Calculated properties

[Cu(NO3)3(H2O)2]⁻(aq), square pyramidal, doublet, ligand bound by 3 O; ligand, in any protonation state: nitrate by ωB97M-V/SMD//B3LYP-D4 with no outer waters => IAO-derived charge on the copper atom 1.42 e, average IAO charge per NO3 ligand -0.83 e, average IAO charge per water ligand 0.03 e, intrinsic atomic orbital (IAO) charge of the most positive hydrogen 0.426 e, electron spin population at the copper centre 0.77